DFT-HSE06 gives the C–Ga complex (C_O–Ga_In) in bixbyite In2O3 (Ia-3, #206) (in its lowest form at each charge) (remark: not checked against measurements) a variation in defect formation energy with Fermi level at the top of the valence band, charge state +2, isotropic volume change of -1.5% of 175 meV, a variation in defect formation energy with Fermi level at the top of the valence band, charge state +2, isotropic volume change of +1.5% of -198 meV, a ΔE_f at -2% biaxial strain in the (001) plane, lowest-energy defect orientation, q = +2, E_F = E_VBM of -78 meV, a ΔE_f at +2% biaxial strain in the (001) plane, lowest-energy defect orientation, q = +2, E_F = E_VBM of -405 meV, a ΔE_form (-1% strain, uniaxial stress ∥ [110], q = +2, E_F at VBM, most stable orientation) of -50 meV and a ΔE_form (+1% strain, uniaxial stress ∥ [110], q = +2, E_F at VBM, most stable orientation) of -99 meV.
DFT-HSE06 predicts that interstitial W in α-Al2O3 (R-3c) (net spin 2 μB at charge +2 and 1 μB at charge +1) (remark: such energies were too low in their lab check) has a vertical emission energy for radiative electron capture at charge state +2 of 1.56 eV, a vertical electron photoionization energy of the defect in charge state +1 of 3.77 eV, a vertical luminescence energy for valence-band hole capture, initial defect charge +1 of 4.34 eV and a Franck-Condon photoionization energy for hole release from charge +2 of 6.55 eV.
PBEsol on HSE06 geometries predicts that Ag on Si's site in zinc-blende SiGe (F-43m) (an ordered alloy, charge 0, spin 1/2, about Cs symmetry, nucleus: Si with 4 Ge at 2.38 to 2.40 Å, 4.67 Å from the atom with the most spin, mean of 2 alike) (remark: not the lowest state that a search found; not HSE06's ground state; may be spin-contaminated; sensitive to the k-mesh; rough, as it's sensitive to the k-mesh; the isotropic part lacks core polarization) has a ²⁹Si isotropic hyperfine coupling constant of -8.09 MHz and an A_dip(²⁹Si) (A∥ = A_iso + 2A_dip) of -2.52 MHz.
DFT-r2SCAN predicts that the Ba–H complex (Ba_Hf–H_i) in monoclinic HfO2 (charge -3, on the O site with 3 Hf at 2.04 to 2.14 Å) has a Bader partial charge q on one oxygen atom lying 1.3 Å from the defect center of -1.28 e, a Bader partial charge q on one hafnium atom lying 2.1 Å from the defect center of 2.56 e, a Bader partial charge q on one hafnium atom lying 2.4 Å from the defect center of 2.61 e, a Bader partial charge q on one oxygen atom lying 2.7 Å from the defect center of -1.28 e, a Bader partial charge q on one oxygen atom lying 2.8 Å from the defect center of -1.30 e and an O Bader charge (mean of 2 atoms, 2.9 Å from defect centre) of -1.36 e.
rev-vdW-DF2 predicts that cyclo-CH2CH2CH2CH2CH2CH2CH2CH2 adsorbed on Rh(100) has a longest C-C bond length in the adsorbate of 1.54 Å.
PBEsol at r²SCAN's lattice gives the Ga–N complex (Ga_As–N_As) in GaAs (charge -2, Cs symmetry, local vibrational mode: the highest of 3) a harmonic wavenumber for a supercell of 64 lattice sites with single-k-point sampling of 475 cm-1.
DFT-r2SCAN gives a Zn atom (bonded to 4 O and 1 H; to 5 O without the defect; 1.89 Å from the defect) at an O vacancy with one H 2.2 Å away (charge -1; as H on metal; the missing O was bonded to 1 Ga and 3 Zn; the metals nearest to the vacant site are Zn at 1.5 Å, Zn at 1.9 Å, Zn at 2.1 Å, Ga at 2.3 Å and Ga at 3.4 Å) in amorphous Ga-Zn mixed oxide with a molar Ga-to-Zn ratio of 1:1 (remark: not checked against measurements; a learned potential made the glass; the structure isn't a minimum in HSE06; metals trap two of the electrons; without the cell's charged background, about 0.2 eV higher per unit of positive charge; with the core hole its sign may differ) a Zn 1s binding energy shift in the initial-state approximation, relative to the Zn mean in the pristine film of 0.14 eV and an initial-state Zn 1s core-level shift (CLS) from the same atom's binding energy in the pristine structure of 0.43 eV.
PBEsol with a finer k-mesh on r²SCAN+rVV10 geometries predicts that a short-circuited Rh(001)/PbZr0.5Ti0.5O3(001)/Rh(001) capacitor with a tetragonal P4mm film (16 cation planes thick, ending in (Zr,Ti)O2 below and PbO above, ordered alloy, fcc Rh strained to fit the film, single domain, at the top electrode) (remark: the same calculation in r2SCAN+rVV10 missed its lab check; the electrode is strained by up to 6.0%; an interface reacted; includes any change in the interface's bonding) has a ferroelectric modulation of the electron barrier height (polarisation away from minus towards the electrode) of -0.04 eV.